{"formula": "gaseous AuMe(PF3)", "case": "name: methyl(trifluorophosphine)gold", "xc": "binary-encounter-Bethe (BEB) theory on G0W0 levels//ωB97X-D3(BJ)", "remark": "not checked against measurements", "total electron-impact ionization cross section at 70 eV [Å²]": 15.3, "total electron-impact ionization cross section at 100 eV [Å²]": 15.5, "total electron-impact ionization cross section at 200 eV [Å²]": 13.1, "total electron-impact ionization cross section at 500 eV [Å²]": 8.14, "total electron-impact ionization cross section at 1000 eV [Å²]": 5.06}
{"formula": "gaseous Te(tBu)Cl", "case": "name: (tert-butyl)chlorotellurium", "xc": "binary-encounter-Bethe (BEB) theory on G0W0 levels//ωB97X-D3(BJ)", "remark": "not checked against measurements", "total electron-impact ionization cross section at 70 eV [Å²]": 20.7, "total electron-impact ionization cross section at 100 eV [Å²]": 19.6, "total electron-impact ionization cross section at 200 eV [Å²]": 14.9, "total electron-impact ionization cross section at 500 eV [Å²]": 8.48, "total electron-impact ionization cross section at 1000 eV [Å²]": 5.07}